Calculated properties

Ti(NH2)F3···NH3 precursor complex on the gas-phase protolysis pathway to Ti(NH2)2F2 + HF, 2S+1 = 1; PBE0-D3(BJ)//ωB97X-D3(BJ) (remark: not checked against measurements); enthalpy at 298 K relative to the separated reactants -60.7 kJ/mol
complex of HfH2Cl2 with SiH3Cl formed when HfHCl3 and SiH4 exchange ligands in the gas phase, 2S+1 = 1; ωB97M-V//ωB97X-D3(BJ) (remark: not checked against measurements); enthalpy at 298 K relative to the separated reactants 89.4 kJ/mol
the product complex of the gas-phase protolysis AlCl2F + HF → AlClF2 + HCl, singlet; r2SCAN-D4//ωB97X-D3(BJ) (remark: not checked against measurements); enthalpy at 298 K relative to the separated reactants -73.2 kJ/mol
product complex of the gas-phase ligand exchange Rh(C2H4)2(acac) + GeH4 → RhH(C2H4)2 + GeH3OC(CH3)(CHC(CH3)(O)), singlet; acac: acetylacetonate; r2SCAN-D4//ωB97X-D3(BJ) (remark: not checked against measurements); enthalpy at 298 K relative to the separated reactants 81.5 kJ/mol
reactant complex of the gas-phase ligand exchange MoO2(acac)2 + Al(CH3)3 → MoO2(acac)(CH3) + Al(acac)(CH3)2, singlet; acac: acetylacetonate; ωB97M-V//ωB97X-D3(BJ) (ωB97X-V for some structures) (remark: not checked against measurements); enthalpy at 298 K relative to the separated reactants -100.3 kJ/mol
product complex of the gas-phase abstraction Ru(dmbd)(CO)3 + O → Ru(CH3C(CH2)C(CH2)CH2)(CO)3 + OH, triplet; dmbd: 2,3-dimethylbutadiene; PBE0-D3(BJ)//ωB97X-D3(BJ) (remark: not checked against measurements); enthalpy at 298 K relative to the separated reactants -155.3 kJ/mol
pre-reactive complex of the abstraction Ta(CH3)3Cl2 + CH3 → Ta(CH3)3Cl + CH3Cl in the gas phase, spin-1/2 state; r2SCAN-D4//ωB97X-D3(BJ) (remark: not checked against measurements; strong spin-orbit coupling is left out); enthalpy at 298 K relative to the separated reactants 0.5 kJ/mol
complex of Ti(CH3)2Br2 with Al(CH3)2Br formed when Ti(CH3)Br3 and Al(CH3)3 exchange ligands in the gas phase, 2S+1 = 1; PBE0-D3(BJ)//ωB97X-D3(BJ) (remark: not checked against measurements); enthalpy at 298 K relative to the separated reactants -63.2 kJ/mol
complex of WH2(CH3)4 with BH2CH3 formed when WH(CH3)5 and BH3 exchange ligands in the gas phase, 2S+1 = 1; r2SCAN-D4//ωB97X-D3(BJ) (remark: not checked against measurements); enthalpy at 298 K relative to the separated reactants -158.4 kJ/mol
reactant complex of the gas-phase abstraction Ni(EtCp)2 + OH → Ni(cyclo[C(CH2CH2)CHCHCHCH])(EtCp) + H2O, spin-1/2 state; r2SCAN-D4//ωB97X-D3(BJ) (remark: not checked against measurements); enthalpy at 298 K relative to the separated reactants -147.1 kJ/mol
pre-reactive complex of the abstraction RuCl4 + CH3 → RuCl3 + CH3Cl in the gas phase, spin-1/2 state; PW6B95-D3(BJ)//ωB97X-D3(BJ) (remark: not checked against measurements; a ground state's spin is unsure); enthalpy at 298 K relative to the separated reactants -101.4 kJ/mol
Al(OH)2Cl···H2O precursor complex on the gas-phase protolysis pathway to Al(OH)3 + HCl, 2S+1 = 1; ωB97M-V//ωB97X-D3(BJ) (remark: not checked against measurements); enthalpy at 298 K relative to the separated reactants -97.6 kJ/mol
the reactant complex of the gas-phase protolysis MoOF4 + H2O2 → MoO(OOH)F3 + HF, singlet; PBE0-D3(BJ)//ωB97X-D3(BJ) (remark: not checked against measurements); enthalpy at 298 K relative to the separated reactants -53.7 kJ/mol
post-reaction complex of the gas-phase protolysis PtF6 + PH3 → Pt(PH2)F5 + HF, triplet electronic state; PBE0-D3(BJ)//ωB97X-D3(BJ) (remark: not checked against measurements; strong spin-orbit coupling is left out); enthalpy at 298 K relative to the separated reactants -268.6 kJ/mol
RhH(CO)4···Br pre-reaction complex for gas-phase abstraction leading to Rh(CO)4 + HBr, spin-1/2 state; PW6B95-D3(BJ)//ωB97X-D3(BJ) (remark: not checked against measurements); enthalpy at 298 K relative to the separated reactants -78.9 kJ/mol
the product complex of the gas-phase protolysis InCl2I + HI → InClI2 + HCl, singlet; ωB97M-V//ωB97X-D3(BJ) (remark: not checked against measurements); enthalpy at 298 K relative to the separated reactants -55.9 kJ/mol
complex of WH4Cl with AlH2Cl formed when WH3Cl2 and AlH3 exchange ligands in the gas phase, spin-1/2 state; PW6B95-D3(BJ)//ωB97X-D3(BJ) (remark: not checked against measurements; strong spin-orbit coupling is left out); enthalpy at 298 K relative to the separated reactants -197.1 kJ/mol
product complex of the gas-phase silylation Ti(N(CH3)2)2Cl2 + Si2H6 → Ti(N(CH3)2)(SiH3)Cl2 + SiH3N(CH3)2, 2S+1 = 1; ωB97M-V//ωB97X-D3(BJ) (remark: not checked against measurements); enthalpy at 298 K relative to the separated reactants 4.4 kJ/mol
the reactant complex of the gas-phase oxidative addition RhCl(CO)2 + PH3 → RhH(PH2)Cl(CO)2, singlet; r2SCAN-D4//ωB97X-D3(BJ) (remark: not checked against measurements); enthalpy at 298 K relative to the separated reactants -143.3 kJ/mol
HfCl3F···HF precursor complex on the gas-phase protolysis pathway to HfCl2F2 + HCl, 2S+1 = 1; PW6B95-D3(BJ)//ωB97X-D3(BJ) (remark: not checked against measurements); enthalpy at 298 K relative to the separated reactants -28.8 kJ/mol
reactant complex of the gas-phase ligand exchange Hf(N(CH3)2)4 + SiH2Cl2 → Hf(N(CH3)2)3Cl + SiH2ClN(CH3)2, 2S+1 = 1; ωB97M-V//ωB97X-D3(BJ) (remark: not checked against measurements); enthalpy at 298 K relative to the separated reactants -46.2 kJ/mol
reactant complex of the gas-phase abstraction Al(CH3CH(CH3)O)(CH3)2 + F → Al(CH3C(CH3)O)(CH3)2 + HF, spin-1/2 state; PBE0-D3(BJ)//ωB97X-D3(BJ) (remark: not checked against measurements); enthalpy at 298 K relative to the separated reactants -339.8 kJ/mol
the product complex of the gas-phase ligand exchange MoOCl4 + In(CH3)3 → MoO(CH3)Cl3 + In(CH3)2Cl, singlet; ωB97M-V//ωB97X-D3(BJ) (remark: not checked against measurements); enthalpy at 298 K relative to the separated reactants -159.6 kJ/mol
reactant complex of the gas-phase reaction Hf(N(CH3)2)3Cp + Si(NH2)4 → Hf(N(CH3)2)2(NH2)Cp + Si(NH2)3(N(CH3)2), singlet; second reactant: a molecular model of an amino group; surface modeled: silicon nitride; r2SCAN-D4//ωB97X-D3(BJ) (remark: not checked against measurements); enthalpy at 298 K relative to the separated reactants -26.7 kJ/mol
reactant complex of the gas-phase abstraction Al(CH3CH(CH3)O)(CH3)2 + Br → Al(CH3CH(CH2)O)(CH3)2 + HBr, spin-1/2 state; r2SCAN-D4//ωB97X-D3(BJ) (remark: not checked against measurements); enthalpy at 298 K relative to the separated reactants -153.5 kJ/mol
pre-reaction complex of the gas-phase protolysis TaBr5 + (CH3)3CNH2 → Ta((CH3)3CNH)Br4 + HBr, 2S+1 = 1; ωB97M-V//ωB97X-D3(BJ) (remark: not checked against measurements); enthalpy at 298 K relative to the separated reactants -123.4 kJ/mol
intermediate of the gas-phase ligand exchange Ti(CH3)2Cp2 + AlCl3 → Ti(CH3)2CpCl + AlCpCl2, total spin 0, having both the existing and the new bonds; r2SCAN-D4//ωB97X-D3(BJ) (remark: not checked against measurements); enthalpy at 298 K relative to the separated reactants -16.5 kJ/mol
the reactant complex of the gas-phase reaction Ru(C2H5)Cp(CO)2 + Si(OH)3(Si(OH)3) → Ru(Si(OH)3)Cp(CO)2 + Si(OH)3(CH2CH3), singlet; second reactant: a molecular model of an oxygen vacancy, which is an Si-Si bond; surface modeled: silica; PBE0-D3(BJ)//ωB97X-D3(BJ) (remark: not checked against measurements); enthalpy at 298 K relative to the separated reactants -26.3 kJ/mol